Calculated properties

DFT-PBEsol gives NbAsO$_{5}$ [No. 85] a formation energy of -2.0 eV per atom.